Computed values

Crystal; Space group; Functional; E_surf [J/m2]
orthorhombic OV(201) slab; Pmmn, #59; r²SCAN; 1.91